First-principles data

Crystal & Space group & System & Theory & Remark & Result \\
\hline
the aqueous cleavage of the Si-Sn bond of SiH2(OH)-SnH3 (a cluster model of SiGeSn) by OH⁻ & - & 3 further explicit waters, etchant at 1 mol/L, associative path & LC-ωPBE-D3(BJ)/SMD//B3LYP-D4 & this method missed its lab check & Gibbs free energy change from the separated reactants to the product complex at 25 °C -77.8 kJ mol⁻¹ \\
ZrO2 & P42/nmc & Cu on Zr's site & hybrid DFT (HSE06) & this charge state isn't settled & closest copper–oxygen distance, charge state +7 1.79 angstrom; Δr(Cu) from the lattice site, q = +7 1.03 angstrom; closest copper–oxygen distance, charge state +6 1.80 angstrom; Δr(Cu) from the lattice site, q = +6 0.92 angstrom; closest copper–oxygen distance, charge state -2 1.95 angstrom; Δr(Cu) from the lattice site, q = -2 0.30 angstrom \\
crystalline ZrF$_4$ & C2/c & etch reaction ZrF4(s) + 2 Hacac(g) → ZrF2(acac)2(g) + 2 HF(g) & rev-vdW-DF2//r2SCAN+rVV10 & only r2SCAN+rVV10 has a lab check's verdict & energy of the overall reaction per atom removed 1.65 eV \\
bare Ru(0001) & - & HfI4 adsorbed on a full inhibitor layer of 3-hexyne (bound by hexyne → C6H9* + ½ H2; 3.2 per nm²), 1.57 nm² cell & r2SCAN+rVV10 & not checked against measurements & energy of molecular adsorption, with negative values meaning bound -0.59 eV \\
InGaZnO$_4$:Sb (R3m, 25% substitution on the Ga site, [Sb] = 3.1×10²¹ cm⁻³) & - & gallium and zinc occupying different crystal layers, neutral dopant superlattice, r2SCAN cell parameters of the undoped host, SOC excluded & TASK on r2SCAN geometries & not checked against measurements & computed centre of gravity of the impurity band in the band gap above the top of the valence band 1.72 eV; computed low-energy edge of the impurity band in the forbidden gap, measured from the VB top 0.87 eV; computed maximum energy of the in-gap impurity band (IB), referenced to E$_v$ 1.98 eV; occupancy of the in-gap impurity band 100 %; Sb contribution to the impurity band in the band gap 32 %; fraction of the in-gap impurity band localized on the nearest neighbors of Sb 55 % \\
bare Si(111), with adatoms and rest atoms (2×2) & - & Hf atom (in Cl3Hf; bonded to 3 Cl, and to 2 Si of the surface) of reacted HfCl4 (split into Cl3Hf (on Si) and Cl (on Si)), adsorbed at a surface density of 0.65 × 10¹⁴ per cm² & r2SCAN ΔSCF on r2SCAN+rVV10 geometries & its lab check passed, but had no case like this; the real surface's full reconstruction is left out; its calibration, in a metal, may not carry over; other products may be lower; less sure, as electrons probably drifted into a level that the hole pulls down; less sure for a transition metal in a compound & Hf 4f7/2 binding energy (referenced to the vacuum level of the adsorbate-free surface, calibrated to one measured line) 20.94 eV \\
β-Ga2O3 & C2/m & Mg on Ga's site next to a vacancy of O, charge -1, on the O site with 3 Ga at 1.84 to 1.94 Å and the Ga site with 6 O at 1.94 to 2.07 Å & DFT (r2SCAN) & such values missed their lab check, which had only other elements & initial-state chemical shift of the Ga 2p binding energy with respect to the defect-free host, averaged over 2 atoms located 2.4 Å from the center of the defect -0.22 eV \\
pair of neutral Mo and W atoms in vacuum & - & lowest-lying state found, taken as positive with the positive pole at W & scalar-relativistic r2SCAN & - & dipole moment μ at an interatomic distance of 0.8 Å -0.11 D; dipole moment μ at an interatomic distance of 0.9 Å -0.40 D; dipole moment μ at an interatomic distance of 1 Å -0.49 D; dipole moment μ at an interatomic distance of 1.1 Å -0.55 D; dipole moment μ at an interatomic distance of 1.2 Å -0.63 D; dipole moment μ at an interatomic distance of 1.3 Å -0.82 D \\
hydrolytic scission of the Si–N linkage of Si(NHSiH$_3$)$_3$-NH$_2$, a molecular model of silicon nitride, facilitated by F⁻ in aqueous medium & - & 3 additional explicit H₂O, etchant at 1 mol L⁻¹, associative reaction path & PBE0-D3(BJ)/SMD//B3LYP-D4 & this method missed its lab check; the change with temperature is unreliable; ωB97M-V's Si-N barriers are far below those from measured etch rates & log10 k (Eyring, per bond, k in s⁻¹, 80 °C, 1 M etchant) -3.7 \\
clean W(110) & - & reaction WCl5 → WCl4* + Cl* at a full inhibitor layer of bis(dimethylamino)dimethylsilane (bound by SiMe2(NMe2)2 → SiC4H12N* + C2H6N*; 1.3 per nm²), 1.48 nm² supercell & r2SCAN+rVV10 & not checked against measurements & reaction energy from the separated reactants to the adsorbed products -3.85 eV \\
(110) surface of molybdenum with a 2×1 superstructure of oxygen in threefold hollows at half-monolayer coverage & - & Mo atom (in C5MoO5; bonded to 5 C, and to O of the surface) of reacted Mo(CO)6 (split into C5MoO5 (on Mo and O) and CO (on Mo)), adsorbed at a surface density of 0.89 × 10¹⁴ per cm² & r2SCAN on r2SCAN+rVV10 geometries & other products may be lower & Bader charge on Mo in the ground state 1.42 e; atoms-in-molecules (AIM) charge on Mo with the core vacancy present and its charge counted 1.09 e; ΔN$_{Bader}$ of the adsorbate (core-hole state minus ground state, overestimates charge transfer) 0.93 \\
zircon-type hafnium orthosilicate & - & point defect Mn$_{Hf}$, ground-state configuration in each charge state & hybrid DFT (HSE06) & the supercell may bias an open shell's anisotropy; not checked against measurements & formation energy relative to the unstrained crystal at -1.5% hydrostatic volume strain, defect charge 0 -143 meV; formation energy relative to the unstrained crystal at +1.5% hydrostatic volume strain, defect charge 0 120 meV; formation energy at -2% (001) biaxial strain relative to the unstrained crystal, q = 0 -546 meV; formation energy at +2% (001) biaxial strain relative to the unstrained crystal, q = 0 381 meV; formation enthalpy change of the defect in charge state 0 with uniaxial loading along [100] to -1% strain, preferred orientation -126 meV; formation enthalpy change of the defect in charge state 0 with uniaxial loading along [100] to +1% strain, preferred orientation 105 meV \\
Mo on the Ru site at the Σ3 (112)[1$\bar{1}$0] symmetric tilt grain boundary of CsCl-type RuAl & - & solute concentration per unit boundary area: 4.59 nm⁻² & PBEsol + Landauer transport & the same calculation in r2SCAN missed its lab check on pure metals' clean boundaries; the solute changed the boundary's structure; may not be converged & change in specific resistance relative to the clean grain boundary 0.704 fΩ m²; specific resistance 1.33 fΩ m²; average electron reflection coefficient 64.5 %; conductance per area from the Landauer formula 0.4862 ×10¹⁵ S/m² \\
amorphous InGaZnO4 & - & In atom (bonded to 6 O; 3.20 Å from the defect) at interstitial H (charge -1; as H on metal; nearest metals Ga at 1.6 Å, In at 2.5 Å, In at 2.8 Å, In at 3.1 Å and Ga at 3.2 Å) & LAK on r2SCAN geometries & such values missed their lab check, which had only other elements; a learned potential made the glass; usually not the lowest form at this charge & ¹¹⁵In C_Q -136 MHz \\
wurtzite GaN & P63mc & As on N's site, charge +1, spin 1/2, about C1 symmetry & r2SCAN on HSE06 geometries & - & combined contribution of all arsenic atoms to the net spin magnetisation 0.32 electrons; combined contribution of all gallium atoms to the net spin magnetisation 0.08 electrons; combined contribution of all nitrogen atoms to the net spin magnetisation 0.59 electrons \\
an adlayer of CO on Mo/N-terminated β-Mo2N(001) & - & 1.08 nm² cell & optB88-vdW//rev-vdW-DF2 & not checked against measurements; a forced packing, past saturation & ΔE$_{ads}$ per adsorbate (mean, 15.7 nm^-2, negative = exothermic) -0.94 eV \\
isolated Hf atom on defective free-standing ML 1T-SnS$_2$ (one V_S, upper S sublayer) & - & - & rev-vdW-DF2 on r2SCAN+rVV10 geometries & the same calculation in r2SCAN+rVV10 missed its lab check; a lower state that displaces an atom of the sheet isn't counted & E$_{ads}$ at the most favorable site, referenced to the isolated atom, positive for binding 9.38 eV; energy relative to an adatom on the pristine sheet at its deepest site -2.51 eV \\
pseudomorphic V on Ru(0001) & - & 1 monolayer & r2SCAN+rVV10 & - & E$_{vac}$ − E$_F$ 4.42 eV; nearest-neighbour distance between first-layer atoms and substrate Ru atoms 2.56 angstrom; Bader charge per atom in the first layer 0.40 e; absolute value of the Hirshfeld-projected spin moment per atom, top layer 1.81 μ_B; ε$_d$ − E$_F$ (top layer) 0.47 eV \\
monoclinic hafnia & - & Ta$_{Hf}$–H$_{i}$ pair, C1 geometry, q = 0 & DFT (r2SCAN) & - & bond length r(H–Ta) in the defect centre 1.736 angstrom; net μ$_{spin}$ 0 μ_B \\
gas-phase reaction BH2OCH(CH2N(CH3)2)(CH3) → BH2OCHCH2N(CH3)2 + CH3 & - & - & a collision-limit estimate on r2SCAN-D4//PBE0-D3(BJ) with Lindemann falloff & not checked against measurements & upper bound on the rate constant as log10(k/s⁻¹), 300 °C, 100 Pa N$_2$ -8.9 \\
bare Cu(111) & - & surface Cu atom (bonded to 9 Cu, and to O of the adsorbate; 0.1 Å above the adsorbate-free surface's top heavy atom; one of 2 alike) beside reacted SO2Cl2 (split into O2S (on Cu) and 2 × Cl (on Cu)), coverage 1.14 per nm² & RPBE ΔSCF on r2SCAN+rVV10 geometries & its lab check passed, but had no case like this; other products may be lower & Cu 2p3/2 binding energy (referenced to the Fermi level, calibrated to one measured line) 932.54 eV; ΔBE(Cu 2p3/2) vs. the substrate peak -0.27 eV \\
added gallium atom in amorphous SiO$_2$ of normal density made by bond switching & - & charge +1, Fermi level at the gap centre, ⟨lowest-energy site⟩ averaged over the simulation cells & r2SCAN+rVV10 on r2SCAN geometries & not checked against measurements; the glass is a bond-switching model & solution energy referenced to bulk Ga 0.86 eV; solution energy relative to a free gallium atom -2.17 eV \\
gaseous Rh(OAc) & - & name: (acetato)rhodium & ωB97M-V//ωB97X-D3(BJ) & - & cation relaxation energy (E$_{relaxed}$ − E$_{neutral}$ geometry) -0.69 eV \\
5-layer stack of WS2 in AbA CaC AbA BaB AbA stacking & - & stacking written from the bottom layer up, anion sites capitalized & optB86b-vdW & not checked against measurements & ⟨φ⟩_2 − ⟨φ⟩_1 (layer averages of the electrostatic potential at the atoms, numbered from the lowest layer) 63.9 mV; ⟨φ⟩_3 − ⟨φ⟩_2 (layer averages of the electrostatic potential at the atoms, numbered from the lowest layer) -57.2 mV; ⟨φ⟩_4 − ⟨φ⟩_3 (layer averages of the electrostatic potential at the atoms, numbered from the lowest layer) -0.9 mV; ⟨φ⟩_5 − ⟨φ⟩_4 (layer averages of the electrostatic potential at the atoms, numbered from the lowest layer) -7.1 mV \\